Computed values

Crystal & Case & Theory & Remark & Binding energy to a neighboring Pd vacancy (positive = attractive) [eV] \\
\hline
substitutional K on the Pd site in amorphous Pd₈₀Si₂₀ & unweighted average over sites & RPBE on r2SCAN geometries & not checked against measurements; a learned potential made the glass; some hops differ from the host atom's; only 1 site gave a value; sites were chosen for an easy hop of the host's atom & 0.78 \\
Si on Pd's site in amorphous Pd80Si20 & mean over sites & RPBE on r2SCAN geometries & not checked against measurements; a learned potential made the glass; some hops differ from the host atom's; only 2 sites gave a value; sites were chosen for an easy hop of the host's atom & 0.40 \\